Calculated properties

Q: What does LDA give for LiGaSSe [P3m1, trigonal] (-1% biaxial strain in the (0001) plane)?
A: The DOS near EF (about ±0.2 eV) is 0.215 states/eV per atom, the strain-induced change in total energy is 1.055 meV atom⁻¹ and the average in-plane normal stress (+ tensile, − compressive) is -0.853 GPa.